DFT results

Crystal & Symmetry & Case & Functional & Remark & Result \\
\hline
tetragonal Mn$_5$SiB$_2$ & #140 & neutral vacancy on the B sublattice, B-rich & r²SCAN & - & unrelaxed formation energy E$_f$ 2.21 eV; change in total magnetization -0.3 μ_B \\
wurtzite GaN & #186 & defect pair of Zn on the Ga site and Fe on the Ga site & HSE06 & - & net spin moment at charge 0 4 μ_B; net spin moment at charge -1 5 μ_B \\
orthorhombic NbCoRuPt & #47 & (111)-oriented surface, NbCoRuPt-terminated, with NbCoRuPt beneath & r²SCAN & - & outward relaxation of surface Pt atoms relative to the slab center 0.02 Å; outward relaxation of surface Nb atoms relative to the slab center -0.10 Å; outward relaxation of surface Ru atoms relative to the slab center -0.07 Å; outward relaxation of surface Co atoms relative to the slab center -0.07 Å \\
monoclinic ordered MgSiAs$_{1.5}$P$_{0.5}$ & #5 & Ni on the Mg site, in the growth that favours it most & r2SCAN with HSE06 band edges & - & ΔH$_f$ (E$_F$ = E$_{VBM}$ + E$_g$/2) 1.24 eV \\
Ba2EuReO6 & Fm-3m & (111) surface, ending in half a plane of Eu over Ba & r²SCAN & - & magnetic moment within the atomic spheres of the uppermost Eu atoms 6.45 μ_B; magnetic moment within the atomic spheres of the uppermost Re atoms 0.49 μ_B \\
rhombohedral NaSmTe$_2$ & #166 & neutral vacancy on the Te sublattice, Te-rich & r2SCAN+rVV10 & - & unrelaxed formation energy E$_f$ 4.28 eV \\
monoclinic Mg$_8$ZnGa$_2$ & #12 & (001)-oriented surface, Mg-terminated, with Ga beneath & r²SCAN & - & tensile surface stress τ averaged over in-plane directions 1.0 N/m \\
cubic SrIr$_2$ & #227 & (111)-oriented surface, terminated by a half-occupied layer of Ir, with Sr beneath & r²SCAN & - & E$_{surf}$ 1.27 J/m² \\
CaLaCrWO6 & Pc & (10-1) surface, ending in half a plane of O over 2 O, O, CaLaCrW, O and 2 O, from the bulk band edges & r2SCAN+U & - & E$_{vac}$ − E$_{VBM}$ 4.48 eV \\
baddeleyite (ZrO$_2$) & - & defect pair of Ta on the Zr site and Mg on the Zr site & PBE0 & the host may rearrange around Mg_Zr–Ta_Zr(+1) & E$_b$ for Mg$_{Zr}^{0}$ + Ta$_{Zr}^{+}$ -> (Mg$_{Zr}$–Ta$_{Zr}$)$^{+}$ (energy cost of separating the pair) 0.13 eV \\
luzonite-type In3GaAs4 & P-43m & (100) surface, ending in half a plane of In over 2 As & r2SCAN+rVV10 & - & outward relaxation of surface In atoms relative to the slab center -1.19 Å \\
rhombohedral KPt$_2$S$_3$ & #166 & Br on the S site & r2SCAN with HSE06 band edges & - & number of unpaired electrons (q = +1) 0.00; number of unpaired electrons (q = 0) 1; number of unpaired electrons (q = -1) 0.00 \\
α-TeO2 & P41212 & interstitial Cu & HSE06 & - & trap level E$_t$ − E$_v$ (2+/+) 1.51 eV; trap depth E$_c$ − E$_t$ (2+/+) 2.65 eV; trap level E$_t$ − E$_v$ (+/-) 2.91 eV; trap depth E$_c$ − E$_t$ (+/-) 1.25 eV \\
monoclinic BaTe$_4$O$_9$ & #15 & La on the Ba site & r2SCAN with HSE06 band edges & - & trap level E$_t$ − E$_v$ (+/-) 3.13 eV; trap depth E$_c$ − E$_t$ (+/-) 1.17 eV \\
tetragonal Sr$_3$Cu$_2$Fe$_2$O$_5$S$_2$ & #139 & (001)-oriented surface, terminated by a half-occupied layer of Cu, with S beneath & r²SCAN & - & outward relaxation of surface Cu atoms relative to the slab center -0.56 Å \\
rhombohedral Sr$_2$Rh$_3$Ir & #166 & (01-12)-oriented surface, terminated by a half-occupied layer of Rh, with Sr beneath & r²SCAN & - & E$_{surf}$ 1.37 J/m² \\